DFT results

A (110) film of TaAuAg (about 8 Å thick) was studied in DFT-PBEsol, where its density of electronic states g(E) within roughly 0.2 eV on either side of the Fermi level equals 0.661 states/eV per atom. Within WC, the (010) face of RhCo4Pt3 (space group C2/m) (t_film = 6.6 Å) is found to have a density of electronic states g(E) within roughly 0.2 eV on either side of the Fermi level of 1.321 states/eV per atom, a spin polarization around the Fermi energy of -50.79 % and a largest single-site spin moment (m_max) of 2.105 Bohr magnetons.